Calculated properties

Task: estimate the GGA-PBEsol result for CmPt2 (Fd-3m) (at 3 GPa) (remark: doubtful).
Answer: spin polarization near EF -7.54 %

Task: estimate the HISS result for Mn4AuC2As (P-6m2, #187).
Answer: spin polarization near EF 26.40 % and maximum atom-resolved spin moment 3.978 Bohr magnetons

Task: estimate the HSE06 hybrid DFT result for EuPt4Ag (F-43m, #216) (remark: not the ground state).
Answer: spin polarization near EF 16.89 % and maximum atom-resolved spin moment 6.874 Bohr magnetons

Q: What does r2SCAN meta-GGA give for V2OF5 (C2, #5)?
A: The spin polarization near EF is 100 % and the maximum atom-resolved spin moment is 1.530 Bohr magnetons.

Q: What does v2-sregTM give for TiW2CrN4 (P-6m2, #187) (remark: doubtful)?
A: The spin polarization near EF is 58.33 % and the maximum atom-resolved spin moment is 1.707 Bohr magnetons.

Q: What does GGA-PBEsol give for MnZn2InN (P4/mmm, #123) (constrained to the MnCo2InN lattice) (remark: doubtful)?
A: The spin polarization near EF is -28.33 % and the maximum atom-resolved spin moment is 1.873 Bohr magnetons.

Task: estimate the SCAN result for Ba2CoB2O6 (R-3m, #166) (+3.6% (0001) biaxial strain).
Answer: spin polarization near EF -100 % and maximum atom-resolved spin moment 2.686 Bohr magnetons

Task: estimate the r2SCAN meta-GGA result for ErZrBi (P4/nmm, #129) (under an applied pressure of 4.5 GPa).
Answer: spin polarization near EF -67.29 % and maximum atom-resolved spin moment 2.560 Bohr magnetons